{"formula": "alpha-Al2O3", "case": "C interstitial, charge 0, atom: Al with 5 O at 1.84 to 2.08 Å and 1 C at 1.91 Å, 1.9 Å from the defect", "xc": "r2SCAN ΔSCF", "remark": "such values missed their lab check, which had only other elements", "Al 2p XPS chemical shift relative to the defect-free host [eV]": -0.98, "initial-state Al 2p binding-energy shift with respect to the pristine crystal [eV]": -0.77, "core-hole screening component of the aluminum 2p XPS chemical shift vs. the defect-free crystal [eV]": -0.21}
{"formula": "w-AlN", "case": "C interstitial, charge +4, atom: Al with 4 N at 1.79 to 1.96 Å and 1 C at 2.20 Å, 2.2 Å from the defect", "xc": "PBEsol ΔSCF on r2SCAN geometries", "remark": "such values missed their lab check, which had only other elements", "Al 2p XPS chemical shift relative to the defect-free host [eV]": 2.56}
{"formula": "amorphous SiO2 capped with amorphous Al2O3", "case": "Al atom (bonded to 1 H at 1.66 Å and 5 O at 1.84 to 2.23 Å; bonded to the added H; 2.0 Å into the amorphous Al2O3 from the interface) at interstitial H (charge -1; 1.5 Å into the amorphous Al2O3 from the interface) in a stack", "xc": "HSE06 ΔSCF", "remark": "atoms' shifts narrowly missed their lab check; one small model of the interface; the frozen core made Al's shifts 12% off in test molecules", "Al 2p core-electron binding energy shift (ΔCEBE), zeroed at the interior average of the amorphous Al2O3 film without the defect [eV]": -0.58}